DFT results

TiTeO5 (P21/c) was studied in DFT (r2SCAN), where its modulus of rigidity (G) equals 84 GPa and its Young modulus equals 209 GPa. Within DFT (r2SCAN), the Co2SiP(11-1) surface (C2/m) (spin-unpolarized) is found to have a vacuum work function of 4.85 eV. Within DFT (r2SCAN), the Ta3Sb(001) surface (P4/nmm) is found to have an E_surf of 0.12 J m-2. Within hybrid DFT (HSE06), ZnGeMoO6 (P42nm) is found to have a formation energy of -1.65 eV per atom.